Simulation summary

[RPBE] near-interface Si dangling bond (back bonds: 2 N, 1 O) in Si2N2O on Si(001), 3.5 Å into the amorphous Si2N2O from interface 1, total charge 0, reaction: Si• + HCl → Si-Cl + H (remark: one path at one site in one model; an end point may not be fully relaxed; the products have a lower arrangement; not checked against measurements): final-state energy relative to the isolated neutral dangling bond and gas-phase HCl = 2.20 eV
[RPBE] a Si dangling bond (backed by two C and one N) near the interface of nitrided SiO2 on 4H-SiC(11-20), 0.6 Å into the 4H-SiC from interface 1, total charge 0, reaction: Si• + HCl → Si-Cl + H (remark: one path at one site in one model; the products have a lower arrangement; not checked against measurements): final-state energy relative to the isolated neutral dangling bond and gas-phase HCl = 1.28 eV
[r²SCAN+rVV10] a Si dangling bond (backed by one Ge, one O and one Si) near the interface of HfO2/SiO2 on Si0.75Ge0.25(001) strained to Si, 0.6 Å into the Si0.75Ge0.25 from interface 1, the upper (001) face of Si0.75Ge0.25 against SiO2, total charge 0, reaction: Si• + HCl → Si-Cl + H (remark: one path at one site in one model; the released atom ends up bonded, not free; an end point may not be fully relaxed; the products have a lower arrangement; not checked against measurements): final-state energy relative to the isolated neutral dangling bond and gas-phase HCl = -0.43 eV
[r2SCAN] a Si dangling bond (backed by three Si) near the interface of HfO2 on Si(001), 0.7 Å into the Si from interface 2, the lower (001) face of Si against HfO2, total charge 0, reaction: Si• + HCl → Si-Cl + H (remark: one path at one site in one model; the released atom ends up bonded, not free; the products have a lower arrangement; not checked against measurements): final-state energy relative to the isolated neutral dangling bond and gas-phase HCl = -0.84 eV